DFT results

DFT-r2SCAN predicts that a Zn atom (neighbours O at 1.89, 1.94 and 2.07 Å; H at 1.66 Å; nearest metal Zn at 2.73 Å; 1.66 Å from the defect) at an O vacancy holding one H (charge +1; as H on metal; the missing O was bonded to 4 Zn; nearest metals Zn at 1.9 Å, Zn at 2.0 Å, Zn at 2.0 Å, Zn at 2.4 Å and Zn at 3.1 Å) in amorphous Ga-Zn oxide (Ga:Zn = 1:5) (remark: such values missed their lab check; a learned potential made the glass) has a quadrupole coupling C_Q of ⁶⁷Zn of 21.5 MHz and a field-gradient asymmetry η of 0.87.

HSE06 on r2SCAN geometries gives a Zn atom (bonded to 4 O and 1 H; to 4 O without the defect; 1.97 Å from the defect) at interstitial H (charge -1; as H on metal; nearest metals Zn at 1.6 Å, Zn at 1.7 Å, Zn at 2.0 Å, Zn at 2.7 Å and Zn at 3.4 Å) in amorphous Ga-Zn oxide (Ga:Zn = 1:2) (remark: such values missed their lab check; a learned potential made the glass; usually not the lowest form at this charge) a quadrupole coupling C_Q of ⁶⁷Zn of 20.4 MHz.